{"compound": "Si₃Ge₂Sn", "space_group": "Cm", "method": "HSE06", "calculated width of the largest electronic gap close to E_F [eV]": 0.727, "calculated energy separation between the highest filled and lowest empty states [eV]": 0.727}
{"compound": "TaSn₂TiSe₈", "space_group": "C2/m", "system": "neutral Se vacancy (VSe) (site 1 of 4), 24 atoms per supercell", "method": "r2SCAN+D3(BJ)", "electronic density of states near the Fermi level (within about 0.4 eV) [states/eV per atom]": 0.357}
{"compound": "Ru₅Si₃", "space_group": "Pbam", "system": "Co substituting for Ru (CoRu) (next to 7 Ru and 6 Si), sublattice concentration 1/20", "method": "AM05", "remark": "doubtful: it includes the strain energy of another functional's geometry", "ΔE_sub [eV]": -0.10}
{"compound": "Pt5SSe8Te", "space_group": "P3m1", "method": "rev-vdW-DF2", "electronic density of states near the Fermi level (within about 0.4 eV) [states/eV per atom]": 0.319}
{"compound": "NiScP", "space_group": "Pnma", "method": "PBEsol+DMFT", "largest paramagnetic-state d-shell local moment at long times [Bohr magnetons]": 0.000, "largest equal-time local magnetic moment of any d shell [Bohr magnetons]": 0.978, "quasiparticle mass enhancement": 1.107}
{"compound": "As5P", "space_group": "Aem2", "system": "sheet, 1 layer", "method": "rev-vdW-DF2", "mean NN distance [Å]": 2.440, "thickness t measured between outermost atomic centres [Å]": 2.553, "unit-cell parameter a [Å]": 3.654, "b-axis length [Å]": 13.64}
{"compound": "LuSi₂NbO₈", "space_group": "I4̄", "system": "neutral Lu vacancy (VLu), 60 atoms per supercell", "method": "WC", "total spin moment m_s of the cell [Bohr magnetons]": 3, "highest spin moment of any atom [Bohr magnetons]": 0.341}
{"compound": "Ag₂Cd₂Pt", "space_group": "Cm", "method": "RPA@r2SCAN", "ΔH_f [eV/atom]": -0.17}